formula	symmetry	method	theoretical density [g/cc]	cohesive energy (E_coh) [eV per atom]	electronic DOS g(E_F) [per eV per atom]
TiW2N5	Cmcm	r²SCAN	8.49	6.31	0.382